Calculated properties

Within r²SCAN with spin–orbit coupling, Sr4Bi3 (I-43d) (cell and coordinates from the r²SCAN meta-GGA) (remark: without dispersion, so weakly bound layers or chains may lie too far apart) is found to have a G/A (ballistic) across (001) of 0.0966 ×10¹⁵ S/m², a G/A (ballistic) across (110) of 0.0993 ×10¹⁵ S/m² and a G/A (ballistic) across (111) of 0.102 ×10¹⁵ S/m². Within ωB97M-V/SMD//B3LYP-D4, the cleavage of the In-O bond in In(OH)2(H2O)-OSi(OH)3 (a model cluster for In silicate) by aqueous HF (3 extra explicit H2O, [etchant] = 1 M, incoming ligand coordinates to the metal first) (remark: this method missed its lab check; the metal has fewer neighbors than in many solids, so may react far more easily than its film; the metal may hold too few waters; ωB97M-V's barriers on metals are below measured ones; forms with a further bridge, which can be much lower, were left out) is found to have a gas-phase electronic component of the free-energy barrier at 25 °C of -1.0 kJ/mol, a continuum solvation correction ΔΔG_solv to the free-energy barrier at 25 °C of 35.6 kJ/mol, a ΔZPVE term in ΔG‡ (25 °C) of -1.9 kJ/mol, a thermal enthalpy part of the Gibbs energy barrier at 25 °C of -4.1 kJ/mol and a −TΔS contribution to ΔG‡ at 25 °C of 8.6 kJ/mol. Within r²SCAN+rVV10, tetragonal (P42/nmc) HfO2 with Ce on 6.25% of the cation sites (clamped to the polar phase's (001) plane at -1% biaxial strain, in its own lowest orientation, one quasi-random Hf30Ce2O64 cell) is found to have an average Bader charge per Ce atom of 2.42 e, an average Bader charge per Hf atom of 2.74 e and an average Bader charge per O atom of -1.36 e. Within HSE06 on r²SCAN geometries, an O atom (bonded to 3 In; 2.72 Å from the defect) at an O vacancy (charge +2; the missing O was bonded to 3 In; nearest metals In at 2.2 Å, In at 2.3 Å, In at 2.3 Å, In at 3.6 Å and In at 3.6 Å) in amorphous indium gallium oxide with an atomic In:Ga ratio of 3:1 (remark: such values missed their lab check; a learned potential made the glass) is found to have a ¹⁷O quadrupole coupling constant (C_Q) of 3.07 MHz. Within r²SCAN+rVV10, Ba2ZrO4 (Ruddlesden-Popper) (P42/ncm film, (001) orientation, biaxial strain of +2%, a ≤ b along the ideal Ruddlesden-Popper axes) (remark: not checked against measurements) is found to have a cell parameter a of 4.266 angstrom, a cell parameter along the b axis of 4.266 angstrom, a unit-cell edge length c of 13.251 angstrom, a V_f.u. of 120.58 Å3 and an average bond angle at anions shared by neighboring octahedra of 178.0 °. Within HSE06 ΔSCF on r²SCAN geometries, an In atom (neighbours O at 2.03, 2.13, 2.16, 2.22 and 2.29 Å; nearest metal Zn at 3.07 Å; 2.91 Å from the defect) at interstitial H (charge +1; as a hydroxyl; nearest metals Zn at 2.4 Å, Zn at 2.4 Å, In at 2.6 Å, Zn at 2.7 Å and In at 2.9 Å) in amorphous InGaZnO4 (cooled at 3 K/ps) (remark: not checked against measurements; a learned potential made the glass; without the cell's charged background, about 0.2 eV higher per unit of positive charge) is found to have an In 3d BE shift vs. mean In BE of the defect-free film of 0.30 eV. surface decomposition of SiH2I* to SiHI* + H* on the Si termination of TaSi2(10-12) was studied in r²SCAN+rVV10//rev-vdW-DF2 (remark: the same calculation in rev-vdW-DF2 missed its lab check), where its E_a from the adsorbed reactant equals 0.27 eV. An O atom (bonded to 2 In, 1 Ga and 1 Zn; 3.69 Å from the defect) at interstitial H (charge -1; as a hydroxyl; nearest metals Zn at 2.6 Å, Ga at 2.6 Å, Ga at 2.7 Å, In at 3.3 Å and In at 3.3 Å) in amorphous In-Ga-Zn-O (In:Ga:Zn = 1:3:2) was studied in r2SCAN (remark: such values missed their lab check; a learned potential made the glass; metals trap two of the electrons, and in HSE06 such forms are almost never as stable as charge +1), where its ¹⁷O quadrupole coupling constant (C_Q) equals 3.30 MHz and its electric field gradient asymmetry parameter equals 0.49. Within r2SCAN, wurtzite AlN with In on 41.7% of the cation sites (stress-free, one quasi-random Al28In20N48 cell, uniform polarization reversal through the layered hexagonal structure) (remark: the same calculation in r2SCAN+rVV10 missed its lab check; real films switch at far lower fields) is found to have an intrinsic switching field from the maximum slope of the energy path, forward of 36.2 MV/cm and an intrinsic coercive field from max. dE/dP along the path, backward switching of 36.4 MV/cm. the reaction Ru(cymene)(tmm)(g) + 4 H2(g) → Ru(s) + 7 C2H4(g) (cymene: p-cymene, tmm: trimethylenemethane) was studied in ωB97M(2) with measured sublimation enthalpies (remark: the same calculation in ωB97M-V missed its lab check), where its reaction enthalpy at 298 K equals 2.70 eV. Within scalar-relativistic MP2, the Fe + Pd system (two neutral atoms in free space) (zero of energy at infinitely separated atoms, lowest electronic state obtained) (remark: not checked against measurements; less sure, as one determinant describes the pair poorly) is found to have an interaction energy at a separation of 1.2 Å of 42.47 eV, an interaction energy at a separation of 1.5 Å of 9.934 eV and an interaction energy at a separation of 1.6 Å of 5.454 eV. Within r²SCAN ΔSCF on r²SCAN+rVV10 geometries, a surface Ge atom (bonded to H and 3 Ge; 0.4 Å below the adsorbate-free surface's top heavy atom) beside reacted GeH4 (split into GeH3 (on Ge) and H (on Ge)) on bare Ge(100), with buckled dimers (p(2×2)) (coverage 0.78 per nm²) (remark: its lab check passed, but had no case like this; a 3p hole stands in for the 3d one; other products may be lower) is found to have a BE(Ge 3d5/2) relative to E_vac of the surface prior to adsorption (single-line experimental calibration) of 33.44 eV, a Ge 3d5/2 relative binding energy (substrate line set to zero) of -0.36 eV, a Ge 3d5/2 BE shift from the substrate line (initial-state part only) of -0.51 eV and a final-state (screening) contribution to the Ge 3d5/2 binding energy shift from the substrate line of 0.15 eV. Within r²SCAN on r²SCAN+rVV10 geometries, reacted Hf(NEt2)4 (turned into C16H41HfN4 (with H from the slab, on O)) on α-cristobalite SiO2(101) surface with 4.9 single silanol groups per nm² (at a coverage of 0.61/nm²) (remark: other products may be lower) is found to have an adsorption-induced vacuum level shift ΔE_vac (relative to the surface without adsorbate) of -0.32 eV. Within ωB97M-V//ωB97X-D3(BJ), the gas-phase dissociative electron attachment e⁻ + AlH(OMe)2 → AlH(OMe) + OCH3⁻ (remark: not checked against measurements) is found to have a thermochemical threshold at 0 K of 3.48 eV. dissociative ionization of gas-phase AgCl(N2) by electron impact to give Ag(N2)⁺ + Cl + 2e⁻ was studied in ωB97M-V//ωB97X-D3(BJ) (remark: not checked against measurements), where its thermochemical threshold at 0 K equals 10.47 eV. Within B2GP-PLYP-D3(BJ)//ωB97X-D3(BJ), the gas-phase reaction e + Ru(NH3) → Ru⁺ + NH3 + 2e (remark: not checked against measurements; a ground state's spin is unsure; an atom's spin-orbit lowering may be too small) is found to have a thermochemical threshold at 0 K of 7.55 eV. The Cr_i defect in As2Se3 (C2/m) was studied in HSE06 (remark: a lower state may be missing; a charge may not be stable; this method missed its lab check), where its highest stable charge state equals 3 e. One Xe atom in amorphous SiC:H with a hydrogen content of 42 at.% (simulation cell Si40C44H60) (at the bottleneck of one cell, in a ring of 14 Si and 11 C atoms, centered 1.14 Å from the nearest atom of the unperturbed glass, shortest contact Xe–H 2.35 Å) was studied in r²SCAN+rVV10 (remark: the glass is a bond-switching model), where its hop distance over the barrier equals 6.3 angstrom, its greatest start-to-end displacement of an atom of the glass matrix in the activated hop equals 1.5 angstrom, its migration energy E_m for that individual jump from its shallower side, computed with coarser settings equals 3.07 eV and its activation energy for that single hop out of the deeper well (coarser computational settings) equals 3.29 eV. the reaction of adsorbed IrF2 with adsorbed H to give adsorbed IrF and HF on silicon-terminated IrSi(011) (lattice constants b < a < c) was studied in harmonic transition-state theory on r²SCAN+rVV10//rev-vdW-DF2 (remark: the same calculation in rev-vdW-DF2 missed its lab check on barriers; an earlier saddle may be higher), where its common logarithm of the rate constant of the forward reaction in s⁻¹ per site, at 200 °C and unit coverages equals 9.5, its common logarithm of the rate constant of the forward reaction in s⁻¹ per site, at 300 °C and unit coverages equals 10.0, its common logarithm of the rate constant of the forward reaction in s⁻¹ per site, at 400 °C and unit coverages equals 10.4 and its log10(k_rev/s⁻¹) at 300 °C, per site at unit coverages equals 9.2. The interstitial-interstitial C–H complex in Ir (Fm-3m) (108-site supercell, pair separation 4.08 Å, 1 common host neighbor, C coordinated by 6 Ir and H by 6 Ir) was studied in PBEsol on rescaled r²SCAN geometries (remark: not checked against measurements), where its binding energy of the complex (positive if association is favoured) equals -0.127 eV. Mo (Im-3m) (pure shear stress on the (112) plane in the [11-1] direction) was studied in r2SCAN, where its true (Cauchy) shear stress when sheared by 21% equals 17.9 GPa and its true (Cauchy) shear stress when sheared by 24.5% equals 19.4 GPa. Within PBEsol, ZrO2:La (Pca2₁, 6.25% cation-site substitution, 1.56% of O sites vacant for charge balance) ((111) thin film under +2% biaxial strain, one quasirandom Zr30La2O63 supercell) (remark: not checked against measurements) is found to have a unit-cell parameter a of 5.324 angstrom, a unit-cell edge b of 5.119 angstrom and a cell parameter c of 5.147 angstrom. Within transition-state theory on optB88-vdW//r²SCAN+rVV10, the reaction [C6H18NSi2]* + Ru(EtCp)2 → EtCp* + [C6H18NSi2]Ru(EtCp) (Ru(EtCp)2 = bis(ethylcyclopentadienyl)ruthenium) at a full inhibitor layer of hexamethyldisilazane (bound by SiMe3(NHSiMe3) → Si2C6H18N* + ½ H2; 1.7 per nm²) on TiN(100) (clean surface) (1.78 nm² slab cell, gas phase at 10 Pa) (remark: not checked against measurements; from a constrained structure, not a true saddle; its electronic state is in doubt; the final products' energy is unknown; with estimated vibrations) is found to have a log10 of the net rate per site in s⁻¹ at 150 °C, ignoring competing reactions of -61.3, a log10 of the net rate per site in s⁻¹ at 250 °C, ignoring competing reactions of -49.7 and a log10 of the net rate per site in s⁻¹ at 350 °C, ignoring competing reactions of -41.8. the Σ29 (730)[001] symmetric tilt grain boundary in bcc Nb was studied in r2SCAN (remark: may depend on the cell's size), where its distance from the center of the largest interstitial hole to the nearest nucleus equals 2.18 angstrom. Within r²SCAN+rVV10//rev-vdW-DF2, ZrZn22 (Fd-3m) (remark: not checked against measurements) is found to have a G_f at 200 °C (harmonic phonon calculation) of -0.079 eV/atom, a G_f at 300 °C (harmonic phonon calculation) of -0.078 eV/atom and a G_f at 400 °C (harmonic phonon calculation) of -0.078 eV/atom. Within DLPNO-CCSD(T)/CBS//B3LYP-D4 plus ωB97M-V/SMD solvation, Si-Si bond cleavage in Si(SiH3)F2-SiH3 (a cluster model of silicon) by OH⁻ in aqueous solution (3 additional explicit H₂O, etchant at 1 mol L⁻¹, associative reaction path) (remark: this method missed its lab check) is found to have a Gibbs free energy of the product complex relative to the separated reactants at 25 °C of -166.2 kJ/mol. The ligand transfer F* + SiCl4 → Cl* + SiFCl3, which hands Cl to a top Ga atom (originally bonded to 3 F and 2 O; already with 1 Cl in place of as many F) on fluorine-passivated β-Ga2O3(010) with 11.6 fluorine atoms per nm² (simulation cell with a 1.37 nm² cross-section parallel to the surface) was studied in transition-state theory on rev-vdW-DF2//r²SCAN+rVV10 (remark: r2SCAN+rVV10 missed its lab check on barriers; a lower path may exist; the surface is metastable, as it has a lower form), where its log10 of the reaction rate per free site (s⁻¹) from the gas at 1 Torr and 150 °C equals -9.2, its log10 of the reaction rate per free site (s⁻¹) from the gas at 1 Torr and 250 °C equals -7.2, its log10 of the reaction rate per free site (s⁻¹) from the gas at 1 Torr and 350 °C equals -5.8, its log10 of the unimolecular rate constant in s⁻¹ at 150 °C, adsorbed state to transition state equals -2.6, its log10 of the unimolecular rate constant in s⁻¹ at 250 °C, adsorbed state to transition state equals 0.3 and its log10 of the unimolecular rate constant in s⁻¹ at 350 °C, adsorbed state to transition state equals 2.3. Within r²SCAN+rVV10, one CO molecule in bridged organosilica glass (SiCOH) with 25% CH2 and 75% O bridges (simulated as Si32C16O48H32) (at one supercell's bottleneck, ringed by 7 Si and 7 O atoms and centred 2.46 Å from the nearest atom of the empty host, with a closest C–O contact of 2.69 Å) (remark: the glass is a bond-switching model) is found to have a hop distance over the barrier of 5.1 angstrom, a greatest start-to-end displacement of an atom of the glass matrix in the activated hop of 0.4 angstrom, a migration energy E_m for that individual jump from its shallower side, computed with coarser settings of 0.45 eV and an activation energy for that single hop out of the deeper well (coarser computational settings) of 0.55 eV. Within rev-vdW-DF2, surface-bound CH3 on the (211) facet of rhodium (1.07 nm² of surface per periodic cell) (remark: at best metastable in rev-vdW-DF2) is found to have a work function at a coverage of 11.2 per nm² of 4.51 eV and a mean Bader partial charge summed over each adsorbate, at 11.2 adsorbates per square nanometer of -0.17 e. An O atom (bonded to 2 In, 1 Ga and 1 Zn; 3.55 Å from the defect) at an O vacancy holding one H (charge -1; as H on metal; the missing O was bonded to 2 In and 2 Ga; nearest metals In at 1.5 Å, Zn at 1.7 Å, In at 2.3 Å, Ga at 2.8 Å and Ga at 3.7 Å) in amorphous In-Ga-Zn-O (In:Ga:Zn = 4:2:3) was studied in LAK on r²SCAN geometries (remark: such values missed their lab check; a learned potential made the glass; metals trap two of the electrons, and in HSE06 such forms are almost never as stable as charge +1), where its ¹⁷O quadrupole coupling constant (C_Q) equals 2.09 MHz. The reaction NH3(g) → NH2* + H* (dissociative adsorption) at the two atoms of one dimer (bare Si and bare Si) on 2×1-reconstructed clean Si(001) (cell cross-section 2.36 nm² parallel to the surface) was studied in rev-vdW-DF2//r²SCAN+rVV10 (remark: r2SCAN+rVV10 missed its lab check on barriers), where its ΔE‡ (from the adsorbed state) equals 0.96 eV, its E_TS relative to separated reactants equals -0.52 eV and its E_a,rev equals 1.58 eV. An N atom (bonded to 1 Si at 1.84 Å, 1 Al at 1.91 Å and 2 Ga at 1.98 to 2.06 Å; 5.1 Å from the defect's centre; 0.7 Å into the Al0.25Ga0.75N from the interface at the N face (000-1) of Al0.25Ga0.75N) at an N vacancy (charge +3; 1.8 Å into the amorphous Si3N4 from the interface at the N face (000-1) of Al0.25Ga0.75N) in a stack of Si3N4/Al0.25Ga0.75N (polar faces) was studied in HSE06 (remark: one small model of the interface), where its net charge on N from ground-state IAO population analysis equals -0.94 e.